DFT results

When YSc4InN6 (Cm) (-3% uniaxial strain along [010]) is calculated with DFT (r2SCAN), the conduction-band effective mass is 0.32 m0. We ran DFT (PBEsol) on Pb3ZnS3Se (Pm) and found that its conduction-band effective mass is 0.78 m0. We ran DFT (PBE) on a sheet of Hf2SnS3Se3 (+3% biaxial strain in its plane) and found that its conduction-band effective mass is 0.43 m0. When AlB2N3 (Cmc21) (at 4 GPa) is calculated with DFT (r2SCAN), the conduction-band effective mass is 0.84 m0. When ordered Sc0.5In0.5N (P4/mmm) is calculated with DFT (r2SCAN), the conduction-band effective mass is 0.13 m0. We ran PBEsol+D3(BJ)-ATM on thorianite (thorium(IV) oxide) (+2% biaxial strain in the (001) plane) (remark: doubtful) and found that its conduction-band effective mass is 1.41 m0. When Al3AsSb2 (Imm2) is calculated with revPBE, the conduction-band effective mass is 0.10 m0. When Li2TaNbO6 (R-3) (+2% biaxial strain in the (0001) plane, other dimensions held) is calculated with mBJ, the conduction-band effective mass is 0.78 m0. When PbSnPSb (R3m) is calculated with r²SCAN+D3(BJ), the conduction-band effective mass is 0.35 m0. We ran WC on ordered Sc0.5Ga0.5N (P3m1) (+1.5% biaxial strain in the (11-20) plane) and found that its conduction-band effective mass is 0.21 m0. When BaNa2S2 (P-3m1) is calculated with PBE+D3(BJ), the conduction-band effective mass is 0.28 m0. When schuetteite (Hg3SO6) (P3121) (+1.2% biaxial strain in the (0001) plane) is calculated with r²SCAN+D3(BJ), the conduction-band effective mass is 0.31 m0. When Sc2Se2Te (R-3m) is calculated with DFT-LDA, the conduction-band effective mass is 0.62 m0. When TlSbO3 (R-3) (on the lattice of KSbO3) is calculated with DFT-LDA, the conduction-band effective mass is 1.80 m0. We ran RPBE on CaSO4 (F-43m) (+2% uniaxial strain along [111]) and found that its conduction-band effective mass is 0.71 m0. We ran DFT (PBEsol) on Al5InP6 (P31m) and found that its conduction-band effective mass is 0.33 m0. We ran PBE+D3(BJ) on CdZrO2Br2 (P4mm) (at 1 GPa) and found that its conduction-band effective mass is 0.39 m0. We ran DFT (PBE) on Y2HfZrO7 (Cm) (on the lattice of Y2HfTiO7) and found that its conduction-band effective mass is 0.76 m0. When TlGaAlP3 (Imm2) is calculated with DFT (PBE), the conduction-band effective mass is 0.07 m0. We ran optB88-vdW on θ-Al2O3 (C2/m) (at 7.5 GPa) and found that its conduction-band effective mass is 0.40 m0. When n = 2 Ruddlesden–Popper Sr3Ti2O7 is calculated with optB88-vdW, the conduction-band effective mass is 0.63 m0. When K2PdC2 (P-3m1) (-0.75% biaxial strain in the (10-10) plane) is calculated with DFT (PBE) (remark: doubtful), the conduction-band effective mass is 0.36 m0. When Sr2ZrHfO6 (P4/mcc) is calculated with DFT (PBEsol), the conduction-band effective mass is 0.67 m0. We ran DFT-LDA on Na2HgO2 (I4/mmm) (+2.4% biaxial strain in the (001) plane, other dimensions held) and found that its conduction-band effective mass is 0.63 m0.